DFT results

compound, case, theory, remark, result
"methylated amorphous SiO2 (a model of SiOCH), with 2.8 Si-CH3 and 1.4 OH per nm²", "reaction C2H3O2* + H2O → AcOH + OH* at a full inhibitor layer of acetic acid (bound by AcOH + OH* → C2H3O2* + H2O; 0.7 per nm²), 1.45 nm² cell, gas at 10 Pa", transition-state theory on ωB97M-V//r2SCAN+rVV10, r2SCAN+rVV10 missed its lab check on layers' densities and losses; one patch of a glass that a learned potential made; the slab may have a lower form, "log10 of the net rate per site in s⁻¹, ignoring competing reactions (150 °C) -1.9; log10 of the net rate per site in s⁻¹, ignoring competing reactions (250 °C) -1.6; log10 of the net rate per site in s⁻¹, ignoring competing reactions (350 °C) -1.4; log10 of the net rate per site in s⁻¹, ignoring competing reactions (450 °C) -1.3"
amorphous Si3N4 with 4.3×10¹⁴ cm⁻² NH2 and 4.3×10¹⁴ cm⁻² NH, "reaction [CH3O3S]* + HfCl4 → Cl* + [CH3O3S]HfCl3 at a full inhibitor layer of methanesulfonic acid (bound by MeSO3H + NH2* → CH3SO3* + NH3; 3.4 per nm²), 1.16 nm² surface unit cell, gas-phase pressure of 10 Pa", transition-state theory on rev-vdW-DF2//r2SCAN+rVV10, "not checked against measurements; from a constrained structure, not a true saddle; its edge-sharing tetrahedra may be unusually reactive; one patch of a glass that a learned potential made; the slab has a lower form; with estimated vibrations", "log10 of the net rate per site in s⁻¹, ignoring competing reactions (150 °C) -10.3; log10 of the net rate per site in s⁻¹, ignoring competing reactions (250 °C) -8.3; log10 of the net rate per site in s⁻¹, ignoring competing reactions (350 °C) -7.0"